{"formula": "Ti4AlAsN2", "sg": "P-6m2", "case": "neutral Al interstitial, 32-atom cell", "xc": "DFT (r2SCAN)", "density of states within about 0.4 eV of the Fermi level [states/eV per atom]": 0.457}
{"formula": "AlB2-type NbB2", "sg": "P6/mmm", "case": "Ru-for-Nb substitution, dopant: Ru, 25%", "xc": "WC", "density of states within about 0.4 eV of the Fermi level [states/eV per atom]": 0.326}
{"formula": "Mo2WTa", "sg": "Imm2", "case": "(010) surface plane, d_slab = 9.0 Å", "xc": "vdW-DF-cx", "remark": "doubtful: it includes the strain energy of another functional's geometry", "surface energy [J/m²]": 3.46}
{"formula": "Sn6Pt5Mg4", "sg": "Cm", "case": "neutral vacancy on the Pt sublattice (site 1 of 5), pure-element reservoirs, 45-atom supercell", "xc": "PET-MAD-S 1.6 (machine-learned potential)", "defect formation energy [eV]": 2.19}
{"formula": "PtFeZr2Sb2", "sg": "I-42d", "xc": "RS-DDH", "calculated widest gap near the Fermi level [eV]": 1.397, "calculated gap between filled and empty levels [eV]": 1.397}
{"formula": "GaSb", "case": "Te-for-Sb substitution, 1-in-16 replacement", "xc": "PET-OMat-S (machine-learned potential)", "substitution energy [eV]": -0.12}
{"formula": "Pd4LaSe2", "sg": "P42/mnm", "case": "Cl-for-Se substitution, 1-in-8 replacement", "xc": "hybrid DFT (HSE06)", "density of states within about 0.4 eV of the Fermi level [states/eV per atom]": 0.260}
{"formula": "Nb5Si2P", "sg": "Fmmm", "case": "Ge-for-Si substitution, 1-in-8 replacement", "xc": "PET-MAD-S 1.6 (machine-learned potential)", "substitution energy [eV]": 0.68}
{"formula": "AlMg3Ba2", "sg": "R-3m", "xc": "DFT (r2SCAN)", "density of states within about 0.4 eV of the Fermi level [states/eV per atom]": 0.760}
{"formula": "ZnMg5", "sg": "R32", "case": "(10-10) surface plane, d_slab = 7.7 Å", "xc": "hybrid DFT (HSE06)", "remark": "doubtful: it includes the strain energy of another functional's geometry", "surface energy [J/m²]": 0.73}
{"formula": "Ag3Cu2", "sg": "P4/mmm", "xc": "PET-OMat-S (machine-learned potential)", "lowest optical phonon at the zone centre (negative if imaginary) [cm⁻¹]": 36.95}
{"formula": "Sn16Ga2Ag9", "sg": "I4mm", "case": "intermediate defect pair", "xc": "DFT (r2SCAN)", "remark": "doubtful", "interaction energy of the pair (negative for attraction) [eV]": 0.012}
{"formula": "V2Ti2ZrN5", "sg": "I4/mmm", "case": "(110) surface plane, d_slab = 8.5 Å", "xc": "hybrid DFT (HSE06)", "density of states within about 0.2 eV of the Fermi level [states/eV per atom]": 0.380}
{"formula": "AgNiPt4", "sg": "P4/mmm", "xc": "DFT (LDA)", "remark": "doubtful: it includes the strain energy of another functional's geometry", "energy of formation [eV per atom]": -0.01}
{"formula": "Bi2GaZr3Hf3", "sg": "P-62m", "xc": "DFT (r2SCAN)", "density of states within about 0.4 eV of the Fermi level [states/eV per atom]": 0.390}
{"formula": "Pt6Fe2V", "sg": "Fmmm", "xc": "DFT (PBEsol)", "remark": "doubtful", "energy of formation [eV per atom]": -0.35}
{"formula": "Al2AuZr", "sg": "Cmcm", "xc": "DFT (LDA)", "density of states within about 0.2 eV of the Fermi level [states/eV per atom]": 0.648}
{"formula": "V10Ge7", "sg": "P-31m", "case": "neutral antisite vanadium on the Ge sublattice (6-fold site), 34-atom supercell", "xc": "DFT (r2SCAN)", "mean outward shift of the defect site's first shell of neighbours [Å]": -0.009, "largest shift of a host atom [Å]": 0.049}
{"formula": "ZnSnSSe", "sg": "P3m1", "xc": "r2SCAN+rVV10", "lattice constant a [Å]": 3.856, "lattice constant c [Å]": 15.89, "density [g/cm³]": 4.789, "mean distance to the nearest neighbour [Å]": 2.480, "mean spacing of the layers [Å]": 7.946}
{"formula": "V3C", "sg": "Pmmn", "case": "(100) surface plane, d_slab = 4.1 Å", "xc": "DFT (r2SCAN)", "mean distance to the nearest neighbour [Å]": 2.015, "distance between the film's outermost nuclei [Å]": 2.792, "shortest distance between two atoms [Å]": 1.970}
{"formula": "AlZnNi4", "sg": "C2/m", "xc": "hybrid DFT (HSE06)", "density of states within about 0.4 eV of the Fermi level [states/eV per atom]": 0.461}
{"formula": "BiSrBS4", "sg": "P-1", "case": "neutral interstitial H, pure-element reservoirs, 28-atom supercell", "xc": "vdW-DF-cx", "remark": "doubtful: it includes the strain energy of another functional's geometry", "defect formation energy [eV]": 1.08}
{"formula": "MgHf3N", "sg": "Cmcm", "xc": "PET-OMAD-S (machine-learned potential)", "volume [Å³ per atom]": 17.5}
{"formula": "TaNb4TiC6", "sg": "P1", "case": "neutral vacancy on the C sublattice (next to 4 Nb and 2 Ti), pure-element reservoirs, 36-atom supercell", "xc": "OFR2", "remark": "doubtful: it includes the strain energy of another functional's geometry", "defect formation energy [eV]": 0.57}